Calculated properties

At the PBEsol level, the (001) surface plane of Au2CuTe4 [No. 12] (film thickness 12.1 Å) shows a calculated band gap Eg of 0.00 eV.

At the MS-PBEl level, NbRh2Al3 [P4/mmm] shows a calculated band gap Eg of 0.00 eV.

According to PBEsol, the (001) surface plane of PtFe2 [No. 141] (film thickness 11.3 Å) has a calculated band gap Eg of 0.00 eV.

According to HISS, a (10-10)-oriented film of Zn2Cu7 (~12 Å thick, outermost Cu replaced by Ag) has a calculated band gap Eg of 0.00 eV.

At the HSE06 level, the (100) surface plane of Mo8WTa2 [No. 12] (film thickness 15.5 Å) shows a calculated band gap Eg of 0.00 eV.

According to PBEsol, the (100) surface plane of ordered Hf2Ge0.5Si0.5 [No. 97] (film thickness 13.1 Å) has a calculated band gap Eg of 0.00 eV.

According to HSE06, Zn2SnCaO4 [No. 25] has a calculated band gap Eg of 2.19 eV.

At the OFR2 level, the (110) surface plane of ReO3-type calcium hexafluorozirconate (film thickness 12.0 Å) shows a calculated band gap Eg of 5.83 eV.

At the r2SCAN level, the (110) surface plane of HfBaSe3 [No. 63] (film thickness 10.0 Å) shows a calculated band gap Eg of 1.75 eV.

According to r²SCAN+D3(BJ), Al2Sn2Si2O11 [P-1] has a calculated band gap Eg of 2.49 eV.

According to HISS, a (100)-oriented film of In2Sr2O5 (about 14 Å thick, orientation given in the ordered crystal's axes, with lead in place of the outermost strontium) has a calculated band gap Eg of 3.64 eV.

At the HISS level, the (110) surface plane of CuNaC2 [No. 123] (film thickness 7.9 Å) shows a calculated band gap Eg of 2.94 eV.